{"compound": "C5N4", "space_group": "R3c", "system": "+2% biaxial strain in the (11-20) plane", "method": "r2SCAN+D3(BJ)", "median photon energy of the optical transitions [eV]": 8.575}
{"compound": "Cs4Sr2Cl4IBr3", "space_group": "Amm2", "method": "rSCAN", "median photon energy of the optical transitions [eV]": 9.548}
{"compound": "chalcopyrite MgSiAs2", "space_group": "I-42d", "system": "+1.5% shear strain between [100] and [001]", "method": "TASK", "median photon energy of the optical transitions [eV]": 5.467}
{"compound": "orthorhombic SiS2", "space_group": "Ibam", "system": "-4.5% biaxial strain in the (010) plane, other dimensions held", "method": "r2SCAN+D3(BJ)", "median photon energy of the optical transitions [eV]": 7.803, "E_strained − E_unstrained [meV per atom]": 25.00, "average in-plane stress (tensile positive) [GPa]": -3.857}
{"compound": "scheelite hafnium germanate", "system": "+2.4% isotropic strain within the (110) plane", "method": "MN12-L", "median photon energy of the optical transitions [eV]": 10.30}
{"compound": "AgCuBi2O2S2", "space_group": "P-4m2, tetragonal", "method": "revTPSS", "median photon energy of the optical transitions [eV]": 4.123}
{"compound": "Cu4InGaAl2S8", "space_group": "Amm2, orthorhombic", "method": "DFT (r2SCAN)", "median photon energy of the optical transitions [eV]": 5.942}
{"compound": "selenium(VI) oxide (SeO3)", "space_group": "P-42_1c, tetragonal", "method": "r2SCAN+D3(BJ)", "median photon energy of the optical transitions [eV]": 8.164}